Calculated properties

compound	space group	case	method	result
hexagonal ReS8W3	P-6m2	at 4.5 GPa	rVV10	unit-cell parameter a 3.175 Å; lattice constant c 23.76 Å; D_calc 7.957 g/cc; mean nearest-neighbour distance 2.423 Å; average S-site bond length (3 nearest neighbors) 2.423 Å
monoclinic NbO5Ta	Pm	-3% uniaxial strain along [001]	GGA-PBE	unit-cell parameter a 3.894 Å; cell length b 3.871 Å; lattice constant c 6.636 Å; D_calc 6.014 g/cc; mean nearest-neighbour distance 1.926 Å; minimum first-shell coordination distance d_min of O 1.869 Å
Mg3CdZn2O6	Cm	+1.2% biaxial strain in the (001) plane	GGA-PBEsol	unit-cell parameter a 17.48 Å; cell length b 3.348 Å; lattice constant c 5.172 Å; D_calc 4.521 g/cc; mean nearest-neighbour distance 1.991 Å; minimum first-shell coordination distance d_min of Mg 1.943 Å
rhombohedral HgSSeZn	R3m	-	GGA-PBE	unit-cell parameter a 4.106 Å; lattice constant c 20.63 Å; D_calc 6.235 g/cc; mean nearest-neighbour distance 2.486 Å; minimum first-shell coordination distance d_min of Zn 2.460 Å; longest center-to-vertex distance in the Zn coordination polyhedron 2.467 Å
monoclinic CrCuO6Sr3	C2/c	-	PBE+U	unit-cell parameter a 9.375 Å; cell length b 9.929 Å; lattice constant c 6.654 Å; cell angle beta (conventional cell) 93.30 degrees
rhombohedral AlN2Sc	R-3m	-	LDA	unit-cell parameter a 3.011 Å; lattice constant c 14.59 Å; D_calc 4.348 g/cc; mean nearest-neighbour distance 2.096 Å
InAl2Sb3	P3m1	-	rVV10	unit-cell parameter a 3.331 Å; lattice constant c 16.03 Å; D_calc 5.760 g/cc; mean nearest-neighbour distance 3.061 Å
tetragonal LaNaO6Sn2	I-42m	+2% biaxial strain in the (110) plane	GGA-PBEsol	unit-cell parameter a 5.622 Å; lattice constant c 8.366 Å; D_calc 6.223 g/cc; mean nearest-neighbour distance 2.157 Å; minimum first-shell coordination distance d_min of Na 2.617 Å; longest center-to-vertex distance in the Na coordination polyhedron 2.811 Å